CdS in Cm, No. 8, substitutional selenium on the sulfur site (Se$_\text{S}$) (site 4 of 6), 1/24 substitution by r²SCAN -> cell parameter a 7.216 Å, lattice constant b 4.166 Å, c lattice constant 20.52 Å, average bond length at the dopant site (4 nearest neighbors) 2.628 Å, change in average atomic volume 0.552 %
B2 MnPd in Pm-3m by PBEsol -> cell parameter a 3.050 Å [measured: a = 3.16 Å (β, CsCl type, approximate)]
BiIrS in Pca2$_1$, No. 29 by r²SCAN -> cell parameter a 6.198 Å, lattice constant b 6.178 Å, c lattice constant 6.203 Å
Al4NP2As in Pmm2 by r²SCAN -> cell parameter a 3.697 Å, lattice constant b 7.523 Å, c lattice constant 5.151 Å, calculated density 3.000 g/cm³, nearest-neighbor distance averaged over all atoms 2.153 Å, avg. distance from As to its 4 NNs 2.433 Å
B1 PbS, substitutional palladium on the lead site (Pd$_\text{Pb}$), 1/16 substitution by r²SCAN -> cell parameter a 5.918 Å, average bond length at the dopant site (6 nearest neighbors) 2.724 Å, change in average atomic volume -2.833 %
WZ InP, substitutional mercury on the indium site (Hg$_\text{In}$), 1/24 substitution by r²SCAN -> cell parameter a 4.165 Å, c lattice constant 6.847 Å, average bond length at the dopant site (4 nearest neighbors) 2.553 Å, change in average atomic volume -0.141 %
FeNi4 in R-3m, Cu substituting for Ni (next to 3 Fe and 9 Ni), 1 in 28 by r²SCAN -> cell parameter a 2.479 Å, c lattice constant 30.46 Å, average bond length at the dopant site (12 nearest neighbors) 2.497 Å, change in average atomic volume 0.278 %
AlGa$_2$Ag$_3$Se$_6$ in I$\bar{4}$, No. 82, substitutional germanium on the gallium site (Ge$_\text{Ga}$) (site 2 of 3), 1/4 substitution by r²SCAN -> cell parameter a 6.019 Å, c lattice constant 33.35 Å, average bond length at the dopant site (4 nearest neighbors) 2.540 Å, change in average atomic volume 1.557 %